Within RPBE+D4, interstitial N at the coincidence interface of Si-terminated CoSi2(111) with two sheets of graphene (one solute atom per 1.10 nm², matched at 3:7 surface cells, rotated by 10.9°, graphene strained by 0.1% and 0.1%) (remark: not checked against measurements; an idealized interface, with no sites tried inside the graphene) is found to have a segregation energy from its most stable form, which pushes one Co off its site into an interstice, in bulk CoSi2 (negative if bound) (most stable site) of -1.79 eV.

interstitial B at the Σ3 (112)[1-10] STGB in fluorite CoSi2 (one solute atom per 1.04 nm²) was studied in GGA-PBEsol (remark: not checked against measurements; it's nearly two separate defects in one place), where its segregation energy from its most stable form, which pushes one Co off its site into an interstice, in bulk CoSi2 (negative if bound) (most stable site) equals -0.29 eV.